Calculated properties

Q: What does hybrid DFT (HSE06) give for Mo1 S4 V1 (#187)?
A: The maximum local spin moment is 0.987 μ_B.

Task: estimate the DFT-PBEsol result for a W_Zr center (site 2 of 2) in C4 Hf1 Zr3 (#123) (1 in 12).
Answer: length of lattice vector a 3.273 Å, lattice parameter c 9.263 Å, mean dopant-site bond length (CN = 6) 2.233 Å and per-atom volume change ΔV/V0 -1.643 %

Q: What does DFT (r2SCAN) give for Cu2 Ni1 (#139) (remark: doubtful)?
A: The near-Fermi-level density of states (DOS, window half-width ≈ 0.4 eV) is 0.673 states/eV per atom.

Q: What does DFT-PBE give for the (10-10) surface of hexagonal ReB2 (7.6 Å film)?
A: The surface energy σ is 3.19 J/m².

Task: estimate the WC result for the (11-20) surface of N2 Nb1 V1 (#156) (6.1 Å film).
Answer: ionization potential 4.06 eV

Task: estimate the DFT-PBEsol result for a freestanding sheet of Ge1 Se2 Sn2 Te4.
Answer: ΔEf -0.07 eV atom⁻¹

Q: What does DFT-PBEsol give for a Ge_Al center (site 1 of 2) in Al2 In1 O6 Sc1 (#146) (1 in 8) (remark: doubtful: it includes the strain energy of another functional's geometry)?
A: The substitutional energy is 5.59 eV.

Task: estimate the PBE0@PBE result for the (110) surface of chalcopyrite AgGaS2 (#122) (8.2 Å film).
Answer: ionization potential 7.21 eV

Experiment gives TlI (Cmcm) an ionisation energy of 5.6 eV (p-type).
Q: What does DFT-PBEsol give for the (110) surface of CsCl-type TlI (8.9 Å film)?
A: The ionization potential is 5.36 eV.

Task: estimate the DFT-PBEsol result for a V_Al (q = 0) center in Al1 O3 Sc1 (#161) (40-atom cell, from the pure elements).
Answer: defect formation energy 12.35 eV

Q: What does DFT (LDA) give for a freestanding sheet of O1 S1 Zr1 (#156) (1 layer)?
A: The theoretical band-gap energy is 1.72 eV.

Q: What does DFT-PBEsol give for Ge1 O4 Si1 (#31)?
A: The hole effective mass mh* harmonically averaged over directions is 1.263 mₑ and the max. Γ phonon freq. (computed cell) is 894.2 1/cm.

Q: What does DFT-PBE give for B4 Cr1 Fe8 Mn1 Si2 (#87)?
A: The near-Fermi-level density of states (DOS, window half-width ≈ 0.4 eV) is 0.895 states/eV per atom, the degree of spin polarisation around EF is -16.19 % and the maximum local spin moment is 1.954 μ_B.

Task: estimate the MACE-MPA-0 (machine-learned potential) result for B2 Fe1 Ni1 (#31).
Answer: V/N 7.9 Å³ per atom

Q: What does MACE-MPA-0 (machine-learned potential) give for Mg3Sn (P63/mmc)?
A: The shear modulus (VRH average) is 13.46 GPa, the Hill-averaged Young's modulus is 36.50 GPa, the second-order elastic constant C11 is 62.18 GPa, the second-order elastic constant C12 is 33.69 GPa, the second-order elastic constant C13 is 31.22 GPa and the second-order elastic constant C33 is 62.91 GPa.

Q: What does PET-MAD-S 1.6 (machine-learned potential) give for As3 Ga4 In2 N3 (#8)?
A: The shear modulus (VRH average) is 29.10 GPa, the Hill-averaged Young's modulus is 75.91 GPa and the Poisson's ratio (Hill) is 0.304.